{"compound": "otherwise clean GaAs(111)A-2×2", "system": "reaction AsH3(g) + Cl* → AsH2* + HCl(g) (exchange with a surface group; the molecule's H atom bonds to the surface group's Cl atom, and the rest of the molecule stays on the surface) at a surface Ga atom, a neighbouring As bears H, 1.66 nm² cell", "method": "RPBE//r2SCAN+rVV10", "remark": "not checked against measurements", "activation barrier (from the adsorbed state) [eV]": 1.24, "transition-state energy (relative to the separated reactants) [eV]": 1.19, "reverse barrier (from the adsorbed products) [eV]": 0.23, "overall barrier (largest rise from any state to a later one, desorption included) [eV]": 1.24}
{"compound": "amorphous In-Ga-Zn oxide (In:Ga:Zn = 1:3:6)", "system": "Ga atom (with a share of the trapped electrons; neighbours O at 1.91, 1.93 and 1.96 Å; nearest metal Zn at 2.55 Å; 1.65 Å from the defect) at an O vacancy with one H 2.5 Å away (charge -1; as H on metal; the missing O was bonded to 1 Ga and 2 Zn; the metals nearest to the vacant site are Zn at 1.3 Å, Ga at 1.7 Å, Ga at 2.8 Å, Zn at 2.9 Å and Zn at 3.4 Å)", "method": "r2SCAN meta-GGA", "remark": "such values missed their lab check; a learned potential made the glass; metals trap two of the electrons, and in HSE06 such forms are almost never as stable as charge +1", "quadrupole coupling C_Q of ⁷¹Ga [MHz]": -25.4, "field-gradient asymmetry η": 0.31}
{"compound": "a single Al adatom on Ir(111) under 1.5% of biaxial tension", "method": "DFT (PBEsol)", "remark": "not checked against measurements", "hopping diffusion barrier in the easiest direction [eV]": 0.288}
{"compound": "Ga-doped, O-deficient tetragonal Hf0.5Zr0.5O2 (P42/nmc) with Ga on 12.5% of cation sites and compensating vacancies on 3.12% of O sites", "system": "in-plane lattice fixed to the polar phase's (001) plane at +2% biaxial strain, most stable orientation of this phase, one Hf14Zr14Ga4O62 special quasirandom structure", "method": "DFT-LDA", "remark": "the same calculation in r2SCAN+rVV10 missed its lab check; the polar phase is strongly distorted; the tetragonal cell is distorted, and is tetragonal only on average", "energy relative to the polar Pca21 film [meV per formula unit]": -17.6}